We ran HISS on the (11-20) face of AlCu$_2$Ni (space group R3m) (slab thickness = 6.5 Å) and found that its calculated E$_{gap}$ is 0.00 eV.
When the (11-20) face of ZnIr$_3$ (space group P-6m2) (slab thickness = 8.2 Å) is calculated with DFT-HSE06, the calculated E$_{gap}$ is 0.00 eV.
We ran HISS on Ga3Al2P4Sb (space group Imm2) and found that its calculated E$_{gap}$ is 1.71 eV.
We ran DFT-HSE06 on SrSiS$_3$ (space group Pm-3m) and found that its calculated E$_{gap}$ is 0.00 eV.
When the (10-10) surface of Sn2GeSi (space group P-3m1) (3.7 Å film, hydrogen-capped) is calculated with DFT-HSE06, the calculated E$_{gap}$ is 1.01 eV.
When the (101) face of AlFe$_2$Ti$_3$ (space group P4/mmm) (slab thickness = 5.6 Å) is calculated with DFT-r2SCAN, the calculated E$_{gap}$ is 0.00 eV.
When the (010) face of MnCuSrTe$_3$ (space group P2$_1$/m) (slab thickness = 4.1 Å) is calculated with PBEsol+DMFT, the calculated E$_{gap}$ is 0.00 eV.
When the (001) face of InIr$_4$Se$_8$ (space group F-43m) (slab thickness = 5.3 Å) is calculated with DFT-HSE06, the calculated E$_{gap}$ is 0.00 eV.
When the (001) face of Y$_3$Te$_2$S$_2$ (space group C2/m) (slab thickness = 14.4 Å) is calculated with DFT-HSE06, the calculated E$_{gap}$ is 0.00 eV.
We ran DFT-HSE06 on the (10-10) surface of MgZnSSe (space group P63mc) (6.9 Å film) and found that its calculated E$_{gap}$ is 3.27 eV.
We ran DFT-r2SCAN on Sn$_2$In$_2$Ag (space group I4mm) and found that its calculated E$_{gap}$ is 0.00 eV.
We ran HISS on the (100) surface of In4GeS3 (space group Pmmn) (11.1 Å film) and found that its calculated E$_{gap}$ is 0.00 eV.
We ran DFT-HSE06 on In$_2$K$_3$Br$_5$ (space group I4/mmm) and found that its calculated E$_{gap}$ is 2.53 eV.
We ran DFT (LDA) on the (110) surface of Sc2NiAg (space group P4/mmm) (4.5 Å film) and found that its calculated E$_{gap}$ is 0.00 eV.
When Mo$_2$NbTaC$_4$ (space group Cm) is calculated with HISS, the calculated E$_{gap}$ is 0.00 eV.
When NbC (space group P-6m2) is calculated with MS2, the calculated E$_{gap}$ is 0.00 eV. When NbC (NaCl type, Fm-3m) is measured, the band gap is 0 eV (a metal, no gap).